As$_{3}$CuGe$_{2}$ (010) (Imm2), film thickness 5.9 Å by r²SCAN-L -> calculated band gap 0.00 eV
AgAuCaSr (F-43m) by DFT-r2SCAN -> calculated band gap 0.00 eV
ordered Mg$_{0.5}$Cd$_{0.5}$HfTiO$_{5}$ (Cm) by DFT-HSE06 -> calculated band gap 4.78 eV
Ag$_{3}$As$_{2}$Ca$_{3}$Sb (10-10) (P-62m), film thickness 18.7 Å by DFT-r2SCAN -> calculated band gap 0.00 eV
Br$_{6}$GePb$_{2}$ (P-31m) by DFT-HSE06 -> calculated band gap 3.04 eV
Br$_{6}$K$_{3}$La (R-3) by DFT-HSE06 -> calculated band gap 5.82 eV
BaBiHMg (P3m1) by HISS -> calculated band gap 2.33 eV
HfZr3O (Pm-3m) by vdW-DF3-opt1 -> calculated band gap 0.00 eV
ordered K$_{0.2}$Na$_{0.8}$I (110) (I4/mmm), film thickness 9.8 Å by DFT-PBEsol -> calculated band gap 3.71 eV
MoReS$_{4}$ (Pc), atomically thin sheet, 2-layer stack by optB88-vdW -> calculated band gap 0.00 eV
BaRhPd2Ga4 (R-3m), (11-20) surface, 8.5 Å film by DFT-HSE06 -> calculated band gap 0.00 eV
Ca4Tl4S4BrCl3 (R3m) by rev-vdW-DF2 -> calculated band gap 2.45 eV
GaGeMn$_{2}$ (100) (I4mm), film thickness 4.1 Å by DFT-PBEsol (remark: doubtful) -> calculated band gap 0.00 eV
Be$_{2}$CuGaSe$_{4}$ (I-42m) by AM05 -> calculated band gap 1.59 eV
Co$_{3}$Ni (100) (Pmmn), film thickness 7.9 Å by DFT-HSE06 -> calculated band gap 0.00 eV
BaGaPt (100) (P4/nmm), film thickness 11.6 Å by HSE12s -> calculated band gap 0.00 eV